DFT results

We ran r²SCAN ΔSCF on r²SCAN+rVV10 geometries on a surface O atom (bonded to 3 Zn, and to Ga of the adsorbate; 0.1 Å above the adsorbate-free surface's top heavy atom) beside the adsorbed product of the step O-H* + O-GaMe2* → (O)2GaMe* + CH4 (earlier: GaMe3 binds at O-H and loses Me as CH4) on hydroxylated (0001) surface of wurtzite ZnO with 5.6 bridging OH groups per nm² (adsorbed at an areal density of 0.92/nm²) (remark: its lab check passed, but had no case like this; the slab has an unscreened polarization field; the slab's own field lowers the top's lines by roughly 0.2 eV against the substrate's; the product may have lower forms) and found that its BE(O 1s) relative to E_vac of the surface prior to adsorption (single-line experimental calibration) is 532.35 eV, its ΔBE(O 1s) vs. the substrate peak is -0.93 eV and its O 1s CLS in the initial-state approximation, relative to the substrate peak is -0.97 eV.

When a surface O atom (bonded to H and Zr, and to Hf of the adsorbate; 0.9 Å above the adsorbate-free surface's top heavy atom) beside intact adsorbed Hf(OMe)4 on surface-hydroxylated m-ZrO2(-111) (4.5 OH_br/nm²) (adsorbed at an areal density of 0.75/nm²) is calculated with r²SCAN ΔSCF on r²SCAN+rVV10 geometries (remark: its lab check passed, but had no case like this; a bond of the surface opens), the BE(O 1s) relative to E_vac of the surface prior to adsorption (single-line experimental calibration) is 536.30 eV, the ΔBE(O 1s) vs. the substrate peak is 1.64 eV, the O 1s CLS in the initial-state approximation, relative to the substrate peak is 0.45 eV and the final-state (screening) contribution to the O 1s binding energy shift from the substrate line is 1.19 eV.

We ran PBEsol ΔSCF on r²SCAN+rVV10 geometries on a surface O atom (bonded to 2 Ta, and to Al of the adsorbate; 2.2 Å below the adsorbate-free surface's top heavy atom) beside the adsorbed product of the step O-H* + O-AlMe(OiPr)* → (O)2Al(OiPr)* + CH4 (earlier: AlMe2(OiPr) monomer binds at O-H and loses Me as CH4) on amorphous Ta2O5 with 4.7 OH per nm² (coverage 0.79 per nm²) (remark: its lab check passed, but had no case like this; one small patch, and a learned potential made the glass; the surface is metastable, as it has a lower form; the product may have lower forms) and found that its BE(O 1s) relative to E_vac of the surface prior to adsorption (single-line experimental calibration) is 535.63 eV and its ΔBE(O 1s) vs. the substrate peak is 0.28 eV.

We ran HSE06 ΔSCF on r²SCAN+rVV10 geometries on an O atom (in C4H11O2Si; bonded to C and Si; accepting an H bond from O; one of 2 alike) of the adsorbed product of the step O-Si(OEt)3* → O-SiH(OEt)2* + MeCH=O (earlier: Si(OEt)4 binds at O-H and loses OEt as EtOH) on SiO2(101) (α-cristobalite, single SiOH: 4.9 nm⁻²) (adsorbed at an areal density of 0.61/nm²) (remark: its lab check passed, but had no case like this; the product may have lower forms) and found that its BE(O 1s) relative to E_vac of the surface prior to adsorption (single-line experimental calibration) is 538.26 eV and its ΔBE(O 1s) vs. the substrate peak is 0.31 eV.

When a surface O atom (bonded to 3 Al; accepting an H bond from O; 2.4 Å below the adsorbate-free surface's top heavy atom) beside intact adsorbed acetylacetone (enol) on hydroxylated α-Al2O3(0001) (5.1 terminal OH/nm², 5.1 bridging OH/nm²) (adsorbed at an areal density of 0.73/nm²) is calculated with HSE06 ΔSCF on r²SCAN+rVV10 geometries (remark: a bond of the surface opens), the BE(O 1s) relative to E_vac of the surface prior to adsorption (single-line experimental calibration) is 536.32 eV and the ΔBE(O 1s) vs. the substrate peak is -0.17 eV.

When a surface O atom (bonded to H, and to Si of the adsorbate; accepting an H bond from O; 0.4 Å above the adsorbate-free surface's top heavy atom) beside reacted Si2H6 (split into H3OSi (with OH from the slab, on Ge) and H4Si (with no bond to the surface)) on Ge(100)-(2×1) slab with one OH at the same end of every dimer in a row and one H at the opposite end (adsorbed at an areal density of 0.78/nm²) is calculated with HSE06 ΔSCF on r²SCAN+rVV10 geometries (remark: its lab check passed, but had no case like this; other products may be lower), the BE(O 1s) relative to E_vac of the surface prior to adsorption (single-line experimental calibration) is 537.32 eV.

We ran PBEsol ΔSCF on r²SCAN+rVV10 geometries on a surface O atom (bonded to 2 Hf, and to Mo of the adsorbate; 0.5 Å above the adsorbate-free surface's top heavy atom) beside reacted MoF6 (split into F4Mo (on Hf and O) and 2 × F (on Hf)) on bare monoclinic HfO2(001) (coverage 0.95 per nm²) (remark: its lab check passed, but had no case like this; the surface is metastable, as it has a lower form; other products may be lower; less sure, as electrons probably drifted into a level that the hole pulls down) and found that its BE(O 1s) relative to E_vac of the surface prior to adsorption (single-line experimental calibration) is 537.92 eV and its ΔBE(O 1s) vs. the substrate peak is 1.73 eV.

When an O atom (bonded to Mo, and to Ta of the surface) of intact adsorbed MoOCl4 on clean, distorted cubic TaN(100) surface (adsorbed at an areal density of 0.65/nm²) is calculated with PBEsol ΔSCF on r²SCAN+rVV10 geometries (remark: its lab check passed, but had no case like this; the thin slab distorts; the surface is metastable, as it has a lower form; partly dissociated, with a bond stretched by over 18%; the slab is probably too thin, so it may be 0.4 eV off; at best metastable, as a reacted form is lower), the O 1s BE (vs. EF, one-point calibration to experiment) is 529.97 eV.

When an O atom (in C2H3O2; bonded to C, and to C of the surface; one of 2 alike) of reacted acetic acid (split into C2H3O2 (on C) and H (on C)) on clean diamond(100)-(2×1) surface with symmetric dimers (adsorbed at an areal density of 0.99/nm²) is calculated with PBEsol ΔSCF on r²SCAN+rVV10 geometries (remark: other products may be lower), the BE(O 1s) relative to E_vac of the surface prior to adsorption (single-line experimental calibration) is 537.61 eV.

We ran r²SCAN ΔSCF on r²SCAN+rVV10 geometries on an O atom (in C6O5W; bonded to C; 5.2 Å above the adsorbate-free surface's top heavy atom; one of 2 alike) of reacted W(CO)6 (split into C6O5W (on Al and N) and O (on Al)) on bare AlN(10-10) (coverage 1.08 per nm²) (remark: its lab check passed, but had no case like this; other products may be lower) and found that its BE(O 1s) relative to E_vac of the surface prior to adsorption (single-line experimental calibration) is 537.92 eV.

When a surface O atom (bonded to 3 Ti, and to Hf of the adsorbate; 0.2 Å above the adsorbate-free surface's top heavy atom) beside reacted Hf(NMe2)4 (turned into C8H27HfN4 (with H3 from the slab, on O)) on (111)-oriented TiN with O on every N site of the next growth layer and H attached to one of every three such O atoms (adsorbed at an areal density of 0.62/nm²) is calculated with PBEsol ΔSCF on r²SCAN+rVV10 geometries (remark: its lab check passed, but had no case like this; an idealized termination; other products may be lower; the hole is probably overscreened in this small cell), the O 1s BE (vs. EF, one-point calibration to experiment) is 531.42 eV.

When an O atom (in C2H6InO; bonded to C and In; accepting an H bond from O) of the adsorbed product of the step O-InMe2* + H2O2 → O-InMe(OMe)* + H2O (earlier: InMe3 binds at O-H and loses Me as CH4) on hydroxylated cubic bixbyite In2O3(111) (3.4 bridging OH/nm²) (adsorbed at an areal density of 0.56/nm²) is calculated with PBEsol ΔSCF on r²SCAN+rVV10 geometries (remark: its lab check passed, but had no case like this; the product may have lower forms), the BE(O 1s) relative to E_vac of the surface prior to adsorption (single-line experimental calibration) is 535.50 eV and the ΔBE(O 1s) vs. the substrate peak is 1.44 eV.

When an O atom (bonded to H and C) of intact adsorbed tBuCOOH on clean (0001) surface of cobalt (adsorbed at an areal density of 1.19/nm²) is calculated with r²SCAN ΔSCF on r²SCAN+rVV10 geometries (remark: its lab check passed, but had no case like this), the O 1s BE (vs. EF, one-point calibration to experiment) is 533.59 eV.

We ran PBEsol ΔSCF on r²SCAN+rVV10 geometries on a surface O atom (bonded to H and 2 La; accepting an H bond from O; 0.1 Å below the adsorbate-free surface's top heavy atom) beside reacted SiH2I2 (split into H2ISi (on O) and I (on La)) on hydroxylated hexagonal La2O3(0001) (10.0 OH/nm²) (adsorbed at an areal density of 0.83/nm²) (remark: its lab check passed, but had no case like this; one of several forms of this termination; the surface is metastable, as it has a lower form; other products may be lower; a little less sure, as it converged slowly) and found that its BE(O 1s) relative to E_vac of the surface prior to adsorption (single-line experimental calibration) is 534.48 eV.

When an O atom (in CO; bonded to C) of the adsorbed product of the step CoCp(CO)2 → Co(C5H5)(CO)* + CO* on clean (111) surface of palladium (adsorbed at an areal density of 0.95/nm²) is calculated with PBEsol ΔSCF on r²SCAN+rVV10 geometries (remark: its lab check passed, but had no case like this; may be in another magnetic state; the product may have lower forms), the O 1s BE (vs. EF, one-point calibration to experiment) is 530.84 eV.

We ran r²SCAN ΔSCF on an O atom (bonded to 2 Hf at 1.92 to 2.12 Å and 1 Mg at 1.95 Å; bonded to the added Mg; 3.4 Å into the monoclinic HfO2(001) from the electrode's outer plane) at Mg on Hf's site (2.9 Å into the monoclinic HfO2(001) from the electrode's outer plane) in a stack of monoclinic HfO2(001) between Ti3AlC(001) electrodes (remark: atoms' shifts narrowly missed their lab check; one small model of the interface; the stack's own moments are left out; the oxide's binding energies are probably too high) and found that its Fermi-level-referenced O 1s binding energy (calibrated with one measured line) is 531.06 eV.

When an O atom (bonded to C; O-C 1.14 Å) of intact adsorbed Ni(CO)4 on bare Cu(111) (coverage 1.14 per nm²) is calculated with r²SCAN ΔSCF on r²SCAN+rVV10 geometries (remark: its lab check passed, but had no case like this; a charge-transfer final state, so the main line may lie higher), the O 1s BE (vs. EF, one-point calibration to experiment) is 533.51 eV.

We ran PBEsol ΔSCF on r²SCAN+rVV10 geometries on an O atom (in a molecule with no bond to the surface; bonded to H and O; accepting an H bond from O, donating an H bond to O; one of 2 alike) of intact adsorbed H2O2 on Si(100)-(2×1) slab with one OH at the same end of every dimer in a row and one H at the opposite end (adsorbed at an areal density of 0.85/nm²) (remark: the surface is metastable, as it has a lower form; at best metastable, as a reacted form is lower; less sure, as electrons probably drifted into a level that the hole pulls down; a charge-transfer final state, so the main line may lie higher) and found that its BE(O 1s) relative to E_vac of the surface prior to adsorption (single-line experimental calibration) is 537.48 eV.

When a surface O atom (bonded to H and 2 Ga; level with the adsorbate-free surface's top heavy atom) beside the adsorbed product of the step NH3 → NH2* + H* (NH3 dissociates at a bond to H) on pristine β-Ga2O3(010) (adsorbed at an areal density of 0.73/nm²) is calculated with r²SCAN ΔSCF on r²SCAN+rVV10 geometries (remark: its lab check passed, but had no case like this; the surface is metastable, as it has a lower form; the product may have lower forms), the BE(O 1s) relative to E_vac of the surface prior to adsorption (single-line experimental calibration) is 538.61 eV, the ΔBE(O 1s) vs. the substrate peak is 2.27 eV, the O 1s CLS in the initial-state approximation, relative to the substrate peak is 1.41 eV and the final-state (screening) contribution to the O 1s binding energy shift from the substrate line is 0.86 eV.

We ran HSE06 ΔSCF on r²SCAN+rVV10 geometries on a surface O atom (bonded to H and 5 Mg; donating 2 H bonds to O; level with the adsorbate-free surface's top heavy atom) beside reacted hexafluoroacetylacetone (enol) (split into C5HF6O2 (on Mg) and H (on O)) on bare MgO(100) (coverage 0.71 per nm²) (remark: its lab check passed, but had no case like this; other products may be lower) and found that its BE(O 1s) relative to E_vac of the surface prior to adsorption (single-line experimental calibration) is 536.25 eV and its ΔBE(O 1s) vs. the substrate peak is 2.55 eV.

When an O atom (bonded to H and C, and to Si of the surface) of intact adsorbed EtOH on clean p(2×2)-reconstructed Si0.5Ge0.5(100) surface with asymmetric dimers (adsorbed at an areal density of 0.82/nm²) is calculated with PBEsol ΔSCF on r²SCAN+rVV10 geometries (remark: one random arrangement of the alloy), the BE(O 1s) relative to E_vac of the surface prior to adsorption (single-line experimental calibration) is 539.46 eV.

When an O atom (bonded to 1 Al at 1.77 Å, 1 Hf at 1.99 Å and 1 Ti at 2.04 Å; bonded to the added Al; 2.0 Å into the monoclinic HfO2(010) from the electrode's outer plane) at Al on Hf's site (3.3 Å into the monoclinic HfO2(010) from the electrode's outer plane) in a stack of (010)-oriented monoclinic HfO2 between two (001)-oriented TiN electrodes is calculated with PBEsol ΔSCF on r²SCAN geometries (remark: atoms' shifts narrowly missed their lab check; one small model of the interface; the stack has a lower, rebuilt form; the oxide's binding energies are probably too high), the Fermi-level-referenced O 1s binding energy (calibrated with one measured line) is 530.77 eV.

We ran HSE06 ΔSCF on r²SCAN+rVV10 geometries on an O atom (bonded to C, and to Ga of the surface; accepting an H bond from O) of intact adsorbed hexafluoroacetylacetone (enol) on clean In0.5Ga0.5As(110) (adsorbed at an areal density of 0.69/nm²) (remark: its lab check passed, but had no case like this; the alloy is an ordered stand-in) and found that its BE(O 1s) relative to E_vac of the surface prior to adsorption (single-line experimental calibration) is 536.18 eV.

We ran r²SCAN ΔSCF on r²SCAN+rVV10 geometries on an O atom (in C6H14O3V; bonded to V) of the adsorbed product of the step N-H* + VO(OiPr)3 → N-VO(OiPr)2* + iPrOH on (0001) face of beta-Si3N4 bearing 6.0 NH2 and 6.0 NH species per square nanometre (adsorbed at an areal density of 0.67/nm²) (remark: its lab check passed, but had no case like this; the product may have lower forms; less sure, as electrons probably drifted into a level that the hole pulls down) and found that its BE(O 1s) relative to E_vac of the surface prior to adsorption (single-line experimental calibration) is 534.78 eV.